Computed values

| crystal | space group | case | theory | conduction-band effective mass [m0] |
|---|---|---|---|---|
| ordered Al0.5Ga0.5As | P3m1 | 4 + 4 superlattice | DFT (PBEsol) | 0.13 |
| anti-Ruddlesden–Popper Ca4As2O | I4/mmm | - | r2SCAN meta-GGA | 0.30 |